{"compound": "gas-phase protolysis Cu(acac)2 + (CH3)2NNH2 → Cu(CH3N(CH3)NH)(acac) + Hacac", "system": "Hacac: acetylacetone (enol), acac: acetylacetonate", "method": "ωB97X-D3(BJ)", "ΔS of reaction at 1 bar and 298 K [J/(mol K)]": 43.1, "change in zero-point energy on reaction [kJ mol⁻¹]": -4.3}
{"compound": "reaction SiH(CH3)3* → SiH(CH3)2* + CH3* on Ir(111) precovered with 1.9 hfac per nm²", "system": "1.61 nm² cell, hfac: hexafluoroacetylacetonate", "method": "RPBE//rev-vdW-DF2", "remark": "the barrier may be too high, as the path starts above the reactants' lowest state; further bonds break past the saddle; the reactant is unbound in this method, so this means little", "activation energy from the adsorbed reactant [eV]": 1.52}